Calculated properties

reaction NiCl2* + H* → NiCl* + HCl* on Ni-terminated δ-Ni2Si(100) (axes b < a < c) precovered with 11.5 H per nm², slab cell with a surface area of 1.05 nm² by optB88-vdW//rev-vdW-DF2 (remark: the same calculation in rev-vdW-DF2 missed its lab check on clean surfaces' barriers; the layer rearranges into a higher form than its reference, and a lower one may exist; the path's real top is probably higher; only an estimate, as no saddle converged) => E<sub>a</sub> relative to separately adsorbed reactants 0.50 eV, ΔE<sub>TS</sub> relative to the clean surface (gas-phase reference for both) 0.96 eV
In on P's site near the interface of Al2O3 on In-terminated InP(001), 7.8 Å into the InP from interface 2, the lower cation-terminated (001) face of InP against Al2O3, at a site bonded to 4 In by HSE06 (remark: one site in one model; includes a wider rearrangement of the stack; its depth differs with its charge; this method missed its lab check) => thermodynamic charge-state transition energy (+4/+2) from the valence band top of InP 0.18 eV, conduction band minimum of InP minus the (+4/+2) charge transition level 1.14 eV, (+4/+2) charge transition level above the a-Al<sub>2</sub>O<sub>3</sub> VBM 1.42 eV, (+4/+2) charge transition level below the CBM of amorphous Al<sub>2</sub>O<sub>3</sub> 4.02 eV
hydroxylated cubic bixbyite In<sub>2</sub>O<sub>3</sub>(111) (3.4 bridging OH/nm²), surface O atom (bonded to H and In, and to Zn of the adsorbate; 0.8 Å above the adsorbate-free surface's top heavy atom) beside the adsorbed product of the step O-ZnEt* + H2O → O-Zn(OH)* + C2H6 (earlier: ZnEt2 binds at O-H and loses Et as C2H6), surface coverage 0.56 nm⁻² by r²SCAN ΔSCF on r²SCAN+rVV10 geometries (remark: its lab check passed, but had no case like this; the product may have lower forms) => O 1s core ionization energy (relative to the vacuum level of the surface with no adsorbate, calibrated using one experimental peak) 536.21 eV, binding energy offset of the oxygen 1s photoemission peak from the substrate's own peak 2.34 eV, initial-state component of the O 1s binding energy shift with respect to the substrate line 0.96 eV, screening component of the substrate-referenced oxygen 1s binding-energy shift 1.38 eV
fluorinated (-111)-oriented slab of monoclinic ZrO<sub>2</sub> with 18.0 × 10¹⁴ fluorine atoms per cm², reaction Zr(Me2amd)* + F* + H(Me2amd)(g) → Zr(Me2amd)2* + HF(g) (Me2amd = N,N'-dimethylacetamidinate) at a top Zr atom (originally bonded to 6 F; already out on the surface, 6.4 Å from its lattice site), 1.33 nm² cell of a rebuilt version of the surface by rev-vdW-DF2//r²SCAN+rVV10 (remark: not checked against measurements; includes a rearrangement of the surface; the last uptake includes an O atom's return to its site; the surface has many rebuilt forms, and lower ones may exist; the surface is metastable, as it has a lower form) => ligand uptake energy (negative = exothermic) -0.32 eV
ruthenium at the coincidence-lattice interface of iridium (111) with the nitrogen-terminated (111) face of TiN, 1 solute per 1.02 nm², 16:13 surface unit cell match, twist angle 13.9°, TiN strain 0.8% and 0.8% by RPBE (remark: the same calculation in r2SCAN missed its lab check; an idealized interface, with no sites tried inside the TiN) => effect of solute on work of separation, per solute atom, Rice-Wang (positive = cohesion-enhancing, negative = embrittling), TiN-side fracture surface carrying the solute 1.12 eV
am-Ga<sub>2</sub>O<sub>3</sub>, Ga atom (bonded to 5 O; to 4 O without the defect; 3.15 Å from the defect) at an O vacancy (charge 0; the missing O was bonded to 3 Ga; nearest metals Ga at 2.1 Å, Ga at 2.1 Å, Ga at 2.3 Å, Ga at 3.0 Å and Ga at 3.2 Å) by r²SCAN (remark: such values missed their lab check; a learned potential made the glass) => ⁷¹Ga NMR quadrupolar coupling parameter C_Q 14.7 MHz, η<sub>Q</sub> 0.77
the reaction Si2H6* → 2 SiH3* on Si-terminated PtSi(011) (axes b < a < c) precovered with 5.1 F per nm², 1.58 nm² cell by RPBE//rev-vdW-DF2 (remark: only an estimate, as no saddle converged) => reverse barrier height, E<sub>b</sub>,rev, from products at infinite separation on the surface 2.45 eV, E<sub>a</sub>,app (from the gas-phase reactant) 2.80 eV, ΔE<sub>TS</sub> relative to the clean surface (gas-phase reference for both) 1.85 eV
amorphous In-Ga-O with In:Ga = 1:1, O atom (bonded to 2 In and 1 Ga; 3.09 Å from the defect) at an O vacancy (charge +2; the missing O was bonded to 3 In; nearest metals In at 2.7 Å, In at 2.7 Å, Ga at 2.8 Å, In at 2.9 Å and In at 3.2 Å) by LAK on r²SCAN geometries (remark: such values missed their lab check; a learned potential made the glass) => ¹⁷O NMR quadrupolar coupling parameter C_Q 4.78 MHz
gas-phase abstraction from Ga(C<sub>2</sub>H<sub>5</sub>)<sub>3</sub> by CF<sub>3</sub> to form Ga(C<sub>2</sub>H<sub>4</sub>)(C<sub>2</sub>H<sub>5</sub>)<sub>2</sub> and CHF<sub>3</sub> by ωB97M-V//ωB97X-D3(BJ) (remark: this method missed its lab check on activation energies) => 298 K activation enthalpy for the doublet channel measured from the separated-reactant asymptote 15.1 kJ/mol
GeSe<sub>2</sub> in non-crystalline form, reaction Se-Se + CH3OH → Se-OCH3 + H-Se of one molecule with one Se-Se bond, single bond picked as typical, 2.34 Å, attacked Se with Se/Ge neighbour counts 1/1, leaving Se with Se/Ge counts 1/1, angle 98° to the bond by transition-state theory on r²SCAN+rVV10 (remark: not checked against measurements; a learned potential made the glass; other bonds change too; counted from a lower form of the glass; no tunnelling or back reaction) => log10 of the reaction rate per bond in s⁻¹ at 400 °C, in equilibrium with the gas at 1 bar -8.5, log10 of the reaction rate per bond in s⁻¹ at 900 °C, in equilibrium with the gas at 1 bar -2.9
gaseous VCl3(OSiMe3), name: trichloro(trimethylsiloxo)vanadium by ωB97M-V without VV10//ωB97X-D3(BJ) => permanent dipole moment (PDM) 3.98 D
first transition state in the aqueous oxidation of the Si-H bond of Si(OH)-H on an edge of a ten-atom cage cut from silicon and capped with H, as on a (100) face (a cluster model of silicon) by H2O2 with HCl, 3 further explicit waters, etchant at 1 mol/L, its parts already together, multistep oxidation; at this point: Si-O forms and H transfer by ωB97M-V/SMD//B3LYP-D4 => Si–H(leaving group) Wiberg bond index 0.93, IAO partial charge of the central Si 0.64 e, IAO charge q(H) of the leaving atom -0.11 e, Wiberg bond order (WBO) of the forming silicon–oxygen bond 0.14
conversion of surface-bound Zn(C<sub>2</sub>H<sub>5</sub>)<sub>2</sub>Cl and WO<sub>2</sub>Cl into surface-bound WO<sub>2</sub>(C<sub>2</sub>H<sub>5</sub>)Cl and Zn(C<sub>2</sub>H<sub>5</sub>)Cl on W(110) by rev-vdW-DF2 (remark: this method missed its lab check; a bond is so stretched that an adsorbate may be little more than its pieces; the barrier may be far too high, as the path may not begin at the reactant's lowest pose; the path may not begin at the reactant's pose; only an estimate, as no saddle converged; a reactant or product has no intact minimum) => E<sub>a</sub> relative to separately adsorbed reactants 0.31 eV
the reaction Ir(CH2CHCH2)(CO)3* → Ir(CH2CCH2)(CO)3* + H* on Ir(211) precovered with 7.7 O per nm², 1.82 nm² cell by RPBE//rev-vdW-DF2 (remark: the barrier may be too high, as the path starts above the reactants' lowest state) => E<sub>a</sub>,app (from the gas-phase reactant) 1.56 eV, ΔE<sub>TS</sub> relative to the clean surface (gas-phase reference for both) 3.24 eV
In-Ga-Zn oxide (amorphous, 1:2:1 metal atomic ratio), O atom (bonded to 2 Ga and 1 Zn at 1.83 to 1.94 Å), melt-quench model no. 6, without defects by r²SCAN (remark: such values missed their lab check; a learned potential made the glass) => ¹⁷O NMR quadrupolar coupling parameter C_Q 4.07 MHz, η<sub>Q</sub> 0.83
additional N atom in a-Ru<sub>72</sub>B<sub>28</sub>, single cell, most stable site, neighbours Ru 1.95, 1.99, 1.99, 2.02, 2.15 Å, no ZPE by RPBE on rescaled r²SCAN geometries (remark: not checked against measurements; a most stable site has a host atom moved to another place, and a lower one may have been missed; a learned potential made the glass) => energy change per atom on dissolving from N<sub>2</sub> gas into the most stable site 0.61 eV
diamond (111) face with all other surface sites capped by H atoms, reaction H(g) + CH3* → CH4(g) (abstraction by a radical) at a surface C atom, H bonded to a neighbouring C, A = 0.88 nm² per cell by ωB97M-V//r²SCAN+rVV10 (remark: not checked against measurements) => reactant adsorption energy (negative if bound) 0.02 eV, E<sub>rxn</sub> (separated products vs. separated reactants) -0.95 eV, reaction energy ΔE, separated reactants → adsorbed products (before desorption) -1.10 eV, ΔE<sub>des</sub> of the gaseous product 0.16 eV
gaseous WF5(OSiMe3), name: pentafluoro(trimethylsiloxo)tungsten by G0W0@ωB97X-D3(BJ)//ωB97X-D3(BJ) (remark: not checked against measurements) => electron binding energy of occupied level 1, numbered downward from the highest with degenerate levels taken together 11.7 eV, electron binding energy of occupied level 2, numbered downward from the highest with degenerate levels taken together 13.6 eV, electron binding energy of occupied level 3, numbered downward from the highest with degenerate levels taken together 14.1 eV, electron binding energy of occupied level 4, numbered downward from the highest with degenerate levels taken together 14.3 eV, electron binding energy of occupied level 5, numbered downward from the highest with degenerate levels taken together 14.5 eV, electron binding energy of occupied level 6, numbered downward from the highest with degenerate levels taken together 14.5 eV
monoclinic HfO<sub>2</sub> (P2<sub>1</sub>/c, No. 14), pair made of an oxygen monovacancy and a lutetium atom occupying a hafnium lattice site, O site with Hf coordination number 3 and average bond distance 2.08 Å, supercell moment 1 μB for charge 0, 0 μB for charge -1 by HISS + one-dimensional multiphonon theory with HSE06 coupling (remark: such values missed their lab check badly, and real capture can be far faster) => direct multiphonon-emission cross section for conduction-band electron capture at 300 K, q = 0 1.9e-16 cm²
reaction in water with reactants H<sub>3</sub>PO<sub>4</sub> and Ge(OH)<sub>2</sub>(OGeH<sub>3</sub>)<sub>2</sub> and products P(O)(OH)<sub>2</sub>(OGe(OH)<sub>2</sub>(OGeH<sub>3</sub>)) and GeH<sub>3</sub>(OH), un-ionized molecules at 1 M in pure water, without explicit solvation by DLPNO-CCSD(T)/CBS//B3LYP-D4 plus ωB97M-V/SMD solvation (remark: checked against only a few measurements) => G(products) − G(reactants) at 25 °C 0.3 kJ/mol
clean ZrN(100) surface, ordered monolayer of the phosphonic acid C18H39O3P (R-PO(OH)2 → RPO3H* + ½ H2, R = octadecyl), 3.82 molecules/nm², 2 per cell by rev-vdW-DF2 => number of gauche defects in the chains 0 per cell, mean number of surface anchoring bonds 2 per molecule, average length of the bonds between the molecule's oxygen and surface zirconium 2.21 Å
amorphous In-Ga-Zn oxide (In:Ga:Zn = 2:1:2), Zn atom (neighbours O at 1.98, 2.00 and 2.02 Å; H at 1.65 Å; nearest metal Ga at 2.94 Å; 1.65 Å from the defect) at an O vacancy holding one H (charge +1; as H on metal; the missing O was bonded to 1 Ga and 3 Zn; nearest metals Zn at 2.0 Å, Zn at 2.2 Å, Ga at 2.3 Å, Zn at 2.7 Å and Zn at 3.3 Å) by LAK ΔSCF on r²SCAN geometries (remark: not checked against measurements; a learned potential made the glass; without the cell's charged background, about 0.2 eV higher per unit of positive charge) => Zn 2p core-level binding energy shift relative to the Zn average in the defect-free film 0.10 eV
ZnO (P6<sub>3</sub>mc, No. 186), hexagonal wurtzite, uniaxial [0001] tension superimposed on a constant hydrostatic tensile preload of 2 GPa, other stresses relaxed, stress and strain zeroed after preloading by r²SCAN => true stress in tension at 1% strain 1.48 GPa, true stress in tension at 2.5% strain 4.01 GPa, true stress in tension at 5% strain 8.34 GPa, true stress in tension at 7.5% strain 13.0 GPa, true stress in tension at 10% strain 17.7 GPa, true stress in tension at 12.5% strain 22.0 GPa
In-Ga-Zn oxide (amorphous, 4:1:1 metal atomic ratio), H atom (of a hydroxyl; nearest O at 0.980 and 1.73 Å; its O has In at 2.11 Å (which has 6 O), In at 2.29 Å (6 O), In at 2.38 Å (6 O)) at interstitial H (charge +1; as a hydroxyl; nearest metals In at 2.4 Å, In at 2.6 Å, In at 2.7 Å, Ga at 2.8 Å and Ga at 2.8 Å) by HSE06 on r²SCAN geometries (remark: such values missed their lab check, which had only other elements; a learned potential made the glass; includes a lasting rearrangement of the glass) => ²H C_Q 0.244 MHz, η<sub>Q</sub> 0.08
N on Si's site with added H near the interface of nitrided SiO2 on Si(001), depth in Si = 2.6 Å, relative to interface 1 by TASK (remark: one site in one model; one charge is only metastable; includes a wider rearrangement of the stack; the same calculation in HSE06 missed its lab check) => thermodynamic transition level ε(-1/-2) relative to the Si valence band maximum 1.36 eV
reaction cyclo[CH<sub>2</sub>CH<sub>2</sub>CHCHCH<sub>2</sub>CHCHCH]* → cyclo[CH<sub>2</sub>CH<sub>2</sub>CHCHCHCHCHCH]* + H* on Al/Cu-terminated η2-CuAl(001) (axes b < c < a) by rev-vdW-DF2 (remark: not checked against measurements) => ΔE of reaction with adsorbates at infinite separation -0.08 eV
MoSi<sub>2</sub> (I4/mmm, No. 139), brittle cleavage on a (001) plane containing an interstitial carbon layer, C11b structure, 2.44 C per nm² or 1 per 4 primitive cells of the plane, neutral cell, cut between atomic planes 1.33 Å apart, with Si outermost on both sides, with C in the crystal before cleaving by r²SCAN => QTAIM atomic charge q(C) -2.50 e, d<sub>min</sub>(C-Si) 1.832 Å, elongation along the sheet normal 0.18 Å
Mo substituting for Al at the coincidence interface of Al3Sc(111) with Ru(0001), one solute atom per 0.87 nm², matched at 3:13 surface cells, rotated by 16.1°, Ru strained by 2.7% and 2.7% by r²SCAN (remark: this method missed its lab check; an idealized interface, with no sites tried inside the Ru; the conductor would break within itself first) => effect of solute on work of separation, per solute atom, Rice-Wang (positive = cohesion-enhancing, negative = embrittling), Al<sub>3</sub>Sc-side fracture surface carrying the solute 0.30 eV, ΔW<sub>sep</sub> (solute on the Al<sub>3</sub>Sc fracture surface) 0.06 J/m2
gaseous VCl3(OtBu)⁻, triplet, anion of: (tert-butoxo)trichlorovanadium by ωB97X-D3(BJ) => vibrational zero-point energy 3.531 eV
clean Re(0001), ordered monolayer of the carboxylic acid C13H26O2 (R-COOH → RCOO* + ½ H2, R = dodecyl), 5.08 molecules/nm², 1 per cell by optB88-vdW on rev-vdW-DF2 geometries (remark: not checked against measurements) => grafting energy per molecule from the vapour onto the ungrafted surface (favourable when negative) -2.82 eV
α-cristobalite SiO<sub>2</sub>(101) slab with 4.9 single Si–OH groups per square nanometer of surface, reaction O-SiH(NMe2)2* + OH → O-SiH(NMe2)(OH)* + NMe2 (ligand's substitution by a radical; following O-H* + SiH(NMe2)3 → O-SiH(NMe2)2* + HNMe2; the grafted Si is bonded to one O of the surface), A<sub>cell</sub> = 1.63 nm² by HSE06-D3(BJ)//r²SCAN+rVV10 (remark: not checked against measurements; an electron probably moves, or a bond changes, on adsorption; the surface has already gained unpaired spins) => E<sub>ads</sub> before reaction (negative = bound) -1.87 eV
cleavage of SiH(CH<sub>3</sub>)<sub>3</sub>* into Si(CH<sub>3</sub>)<sub>3</sub>* and H* on the (0001) face of ruthenium predosed with 3.1 Me-amd per square nanometre, 1.59 nm² cell, Me-amd: N,N'-dimethylacetamidinate by harmonic transition-state theory on RPBE//rev-vdW-DF2 (remark: the barrier may be too high, as the path starts above the reactants' lowest state; may be too fast, as any rise to the separated fragments isn't counted) => decadic logarithm of the reactive sticking coefficient at 300 °C in the absence of blocking by the layer -33.9